GGA-PBEsol run on hexagonal Zn₂CoLa₆ [P6̄2m], neutral La vacancy (V(La)) (14-fold site), 27-atom supercell finished: electronic DOS in a window of about ±0.4 eV centered on the Fermi energy = 1.150 states/eV per atom
SG4 run on TiTa2Ru6Al3 [P-3m1], neutral Ru vacancy (next to 4 Al, 1 Ta and 3 Ti), 36-atom cell finished: electronic DOS in a window of about ±0.4 eV centered on the Fermi energy = 0.433 states/eV per atom
optB88-vdW run on trigonal Pt₇Rh₄Ru [P3̄m1], Pd on the Rh site (Pd(Rh)) (site 1 of 2), 6.25% Pd-doped finished: electronic DOS in a window of about ±0.4 eV centered on the Fermi energy = 1.534 states/eV per atom
r²SCAN run on monoclinic Sn₄Nb₂S₆Se₅Cl [Cm], near configuration (remark: doubtful: the average over energy may be far from the value at the Fermi level itself, and can even change the other way) finished: electronic DOS in a window of about ±0.4 eV centered on the Fermi energy = 0.161 states/eV per atom
HISS run on Sc5Ge2Te2 [Cmce] finished: electronic DOS in a window of about ±0.4 eV centered on the Fermi energy = 0.621 states/eV per atom
HSE run on tetragonal AlInTiHf [I4/mmm] finished: electronic DOS in a window of about ±0.4 eV centered on the Fermi energy = 0.505 states/eV per atom, isotropic shear modulus μ (Hill approximation) = 71.28 GPa, Hill Young's modulus EH = 176.0 GPa, maximum zone-centre vibrational frequency of the computational cell = 328.4 cm^-1, ΔH_mix relative to Ti₂InAl (P4/mmm) and Hf₂InAl (P4/mmm) = 1.177 meV per atom, isotropic Poisson ratio (VRH) = 0.234
HISS run on tetragonal AlCu₃Te₄ [I4̄2m] finished: electronic DOS in a window of about ±0.4 eV centered on the Fermi energy = 0.486 states/eV per atom
vdW-DF-cx run on monoclinic SnZn₂Au₈ [C2/m] finished: electronic DOS in a window of about ±0.4 eV centered on the Fermi energy = 0.259 states/eV per atom
r²SCAN run on orthorhombic Ti₃SiO [Cmcm] finished: electronic DOS in a window of about ±0.4 eV centered on the Fermi energy = 0.463 states/eV per atom
r²SCAN run on rhombohedral Y₂PTe [R3̄m], neutral P vacancy (V(P)), 28-atom supercell finished: electronic DOS in a window of about ±0.4 eV centered on the Fermi energy = 0.379 states/eV per atom
r²SCAN+SOC run on ZrRuSb [F-43m], Si substituting for Sb, 1 in 8 finished: electronic DOS in a window of about ±0.4 eV centered on the Fermi energy = 1.087 states/eV per atom
rev-vdW-DF2 run on epsilon-W₂C finished: electronic DOS in a window of about ±0.4 eV centered on the Fermi energy = 0.557 states/eV per atom
r²SCAN+SOC run on trigonal AlPtTh [P31m], neutral Pt vacancy (V(Pt)) (9-fold site), 54-atom supercell finished: electronic DOS in a window of about ±0.4 eV centered on the Fermi energy = 0.471 states/eV per atom
r²SCAN+D3(BJ) run on cubic Ga₂Sc₆O [Fm3̄m] finished: electronic DOS in a window of about ±0.4 eV centered on the Fermi energy = 0.973 states/eV per atom
GGA-PBEsol run on monoclinic Sc₃YCNS₂ [C2/m] finished: electronic DOS in a window of about ±0.4 eV centered on the Fermi energy = 0.246 states/eV per atom, ΔH_mix relative to Y₄CNS₂ (P2/m) and Sc₄CNS₂ (P2/m) = 41.06 meV per atom
HSEsol run on orthorhombic Ni₈Co₄Fe₃Mn [Pmm2], Cu on the Ni site (Cu(Ni)) (site 1 of 8), 12.5% Cu-doped finished: electronic DOS in a window of about ±0.4 eV centered on the Fermi energy = 0.272 states/eV per atom, electron spin polarization in an energy window around EF = -31.43 %, net magnetic moment of the simulation cell (spin only) = 26.25 μB, maximum local spin moment = 3.940 μB
WC run on MnFe3Si4 [R3], Ge substituting for Si (next to 6 Fe, 1 Mn and 6 Si), 1 in 16 finished: electronic DOS in a window of about ±0.4 eV centered on the Fermi energy = 0.862 states/eV per atom, electron spin polarization in an energy window around EF = -8.91 %, net magnetic moment of the simulation cell (spin only) = 3.538 μB, maximum local spin moment = 0.528 μB
optB88-vdW run on monoclinic Al₂Cu₃CoTi₂ [Pm], In on the Al site (In(Al)) (5-fold site), 12.5% In-doped finished: electronic DOS in a window of about ±0.4 eV centered on the Fermi energy = 0.711 states/eV per atom
r²SCAN+rVV10 run on orthorhombic TiZrGeSi₃ [C222₁] finished: electronic DOS in a window of about ±0.4 eV centered on the Fermi energy = 0.353 states/eV per atom
r²SCAN+D3(BJ)-ATM run on hexagonal Nb₄HfC₃ [P6₃/mmc], Zr on the Hf site (Zr(Hf)), 16.7% Zr-doped finished: electronic DOS in a window of about ±0.4 eV centered on the Fermi energy = 0.526 states/eV per atom
TM run on MgPd4Sb [C2/m] finished: electronic DOS in a window of about ±0.4 eV centered on the Fermi energy = 0.393 states/eV per atom
r²SCAN+rVV10 run on tetragonal Ni₄PdSc₅ [P4/mmm], neutral antisite Pd on the Sc sublattice (Pd(Sc)) (site 1 of 3), 40-atom supercell finished: electronic DOS in a window of about ±0.4 eV centered on the Fermi energy = 0.637 states/eV per atom
r²SCAN+rVV10 run on cubic AlV₆Ge [Pm3̄], Pb on the Ge site (Pb(Ge)), 1 of 4 replaced finished: electronic DOS in a window of about ±0.4 eV centered on the Fermi energy = 1.154 states/eV per atom, electron spin polarization in an energy window around EF = -15.72 %, net magnetic moment of the simulation cell (spin only) = 9.472 μB, maximum local spin moment = 0.427 μB
HISS run on cubic InRh₇ [Fm3̄m], Ag on the In site (Ag(In)), 1 of 4 replaced finished: electronic DOS in a window of about ±0.4 eV centered on the Fermi energy = 0.658 states/eV per atom